First-principles data

We ran r2SCAN ΔSCF on a Ga atom (neighbours O at 1.82, 1.84, 1.84 and 1.88 Å; nearest metal In at 2.93 Å) in amorphous InGaZnO4 of low density (5.53 g/cm³) (defect-free, quenched sample 1) (remark: not checked against measurements; a learned potential made the glass) and found that its core-level Ga 2p binding-energy shift (relative to its element's mean in the defect-free film) is 0.00 eV.